{"formula": "WMoZrO8", "sg": "Cm, #8", "xc": "evGW0@r²SCAN", "median photon energy of the optical transitions [eV]": 8.896}
{"formula": "ZrNi2Ge2", "sg": "P4/nmm, #129", "xc": "PET-OMat-S (machine-learned potential)", "incompressibility [GPa]": 144}
{"formula": "W3PN2", "sg": "R32, #155", "xc": "r²SCAN-L", "remark": "doubtful: the cell and its end members may not have kept one structure", "alloy formation enthalpy from the P-6m2 parent compounds WN and WP [meV/atom]": 236.3}
{"formula": "IrZr2", "sg": "I4/mcm, #140", "case": "neutral Ir_i defect, supercell of 24 atoms", "xc": "DFT-r2SCAN", "largest host-atom relaxation distance [Å]": 0.387}
{"formula": "NiCo2Ta", "sg": "R-3m, #166", "xc": "EAM (force field)", "remark": "without LO-TO splitting", "highest optical phonon frequency at Γ [cm-1]": 295}
{"formula": "Sn5AuSb4", "sg": "I4/mmm, #139", "case": "neutral V_Sb defect (site 1 of 2), pure-element reservoirs, 30-atom supercell", "xc": "DFT-PBEsol", "remark": "doubtful", "energy of formation [eV]": 0.86}
{"formula": "hexagonal HoH3O3", "xc": "PBEsol+SOC", "maximum local spin moment [μ_B]": 3.753, "largest magnitude of the atomic orbital moment μL [μ_B]": 4.107}
{"formula": "δ′-dititanium nitride", "xc": "r²SCAN+D3(BJ)", "average DOS within approximately ±0.4 eV of the Fermi level [states/eV per atom]": 0.447}